At the DFT (PBEsol) level, rhombohedral Al4C3 (No. 166) (-0.5% uniaxial strain along [1-100]) shows a strain energy Es of 0.277 meV/atom and a stress along the uniaxial loading direction (positive for tension) of -1.417 GPa.
According to DFT (PBEsol), SrCaAl2Si2O8F2 (No. 5) (-1.5% biaxial strain in the (010) plane) has a strain energy Es of 4.123 meV/atom and a mean biaxial stress (tension positive) of -4.064 GPa.
At the rVV10 level, Ga4TeS3 (P3m1) (-1.5% biaxial strain in the (0001) plane) shows a strain energy Es of 3.873 meV/atom and a mean biaxial stress (tension positive) of -1.726 GPa.
According to r2SCAN+rVV10, Na2AgCl3 (No. 71) (+2% biaxial strain in the (001) plane, other dimensions held) has a strain energy Es of 4.113 meV/atom and a mean biaxial stress (tension positive) of 1.473 GPa.